Simulation summary

[LAK on r2SCAN geometries] low-density non-crystalline InGaZnO₄ (mass density 5.53 g/cm³), Zn atom (bonded to 4 O; to 5 O without the defect; 2.36 Å from the defect) at an O vacancy (charge +2; the missing O was bonded to 2 Ga and 3 Zn; nearest metals Zn at 2.1 Å, Ga at 2.2 Å, Zn at 2.4 Å, Zn at 2.4 Å and Ga at 2.8 Å) (remark: such values missed their lab check; a learned potential made the glass; includes a lasting rearrangement of the glass): C_Q(⁶⁷Zn) = 15.9 MHz
[PBEsol + Boltzmann transport with a constant mean free path] C5 Ti8 in R3̄m, relaxed using the r2SCAN functional (remark: not checked against measurements): orbital contribution to the transverse MR ratio (3-axis avg., B·λ = 100 T·nm) = 5.4 %, orbital contribution to the transverse MR ratio (3-axis avg., B·λ = 1000 T·nm) = 110 %, orbital LMR at B × MFP = 100 T nm (mean of three axes) = 2.7 %, orbital LMR at B × MFP = 1000 T nm (mean of three axes) = 45 %
[ωB97X-D3(BJ)] gaseous SiH2F⁻, singlet, anion of: fluorosilyl radical: ZPE = 0.430 eV
[r2SCAN+rVV10] hydroxylated monoclinic HfO2(-111), with 2.3 terminal OH and 2.3 bridging OH per nm², Si atom (bonded to 2 H and Si, and to O of the surface) of intact adsorbed Si2H6, coverage 0.76 per nm²: smallest bonded Si–H distance = 1.49 Å, longest Si-H bond distance = 1.62 Å, Si–Si bond length = 2.34 Å, adsorbate–substrate bond distance d(Si–O) = 1.72 Å, height h above the top non-H atom of the adsorbate-free slab = 0.5 Å
[r2SCAN ΔSCF on r2SCAN+rVV10 geometries] α-cristobalite SiO₂(101) surface with 4.9 single silanol groups per nm², Si atom (in C2H7O2Si; bonded to O and 2 C, and to O of the surface) of the adsorbed product of the step O-SiMe2(NMe2)* + H2O2 → O-SiMe2(OOH)* + HNMe2 (earlier: SiMe2(NMe2)2 binds at O-H and loses NMe2 as HNMe2), θ = 0.61 nm⁻² (remark: not checked against measurements; the product may have lower forms): XPS chemical shift of Si 2p3/2 relative to silicon bonded to 2 N and 2 C in gaseous BDMADMS = 1.32 eV, initial-state part of the Si 2p3/2 shift (relative to Si bonded to 2 N and 2 C in gaseous SiMe2(NMe2)2) = 1.56 eV, final-state (screening) part of the Si 2p3/2 shift (relative to Si bonded to 2 N and 2 C in gaseous SiMe2(NMe2)2) = -0.24 eV
[PBEsol ΔSCF on r2SCAN+rVV10 geometries] gaseous 1,1-dimethylhydrazine (Me2NNH2), N atom (bonded to N and 2 C), gas phase, single molecule: nitrogen 1s ionisation energy referred to the vacuum level and calibrated against one measured line = 405.72 eV, shift in N 1s core ionisation energy relative to nitrogen attached to 3 H in NH₃ gas = 0.20 eV
[RPBE//rev-vdW-DF2] the reaction Ru(Me-amd)(CO)2* → Ru(CO)2* + Me-amd* on Ru(10-11), Me-amd: N,N'-dimethylacetamidinate (remark: this method puts whole depositions too far uphill): ΔE_rxn (species adsorbed separately) = -0.29 eV
[r2SCAN-D4//ωB97X-D3(BJ)] the gas-phase dissociative electron attachment e⁻ + SnHBr2 → SnHBr⁻ + Br (remark: not checked against measurements): 0 K thermochemical threshold energy = 0.57 eV